Task: estimate the DFT-r2SCAN result for PdS (P63/mmc) (-1% biaxial strain in the (0001) plane) (remark: doubtful).
Answer: mean Fermi velocity 3.417 10⁵ m/s

Q: What does DFT-r2SCAN give for CaZn (Cmcm, orthorhombic) (under +2.4% shear between [100] and [010]) (remark: doubtful)?
A: The mean Fermi velocity is 4.943 10⁵ m/s.

Task: estimate the rVV10 result for PtCu3 (Pm-3m, cubic) (uniaxial strain ε = +1.5% along [110]) (remark: doubtful).
Answer: mean Fermi velocity 5.123 10⁵ m/s

Q: What does r2SCAN+SOC give for Hf2GaC (R3m, rhombohedral)?
A: The mean Fermi velocity is 6.382 10⁵ m/s.

Q: What does DFT (LDA) give for AgPd2Zn (P4/mmm, tetragonal) (initial structure: P4/mmm) (remark: doubtful)?
A: The mean Fermi velocity is 9.469 10⁵ m/s.

Q: What does DFT-r2SCAN give for B11 TiAg (uniaxial strain ε = +0.8% along [110]) (remark: doubtful)?
A: The mean Fermi velocity is 4.222 10⁵ m/s.

Q: What does DFT-r2SCAN give for HfPo (Fm-3m, cubic) (remark: doubtful)?
A: The mean Fermi velocity is 5.385 10⁵ m/s.

Task: estimate the DFT-PBEsol result for Ni2CuIn (P4/mmm, tetragonal) (remark: doubtful).
Answer: mean Fermi velocity 4.040 10⁵ m/s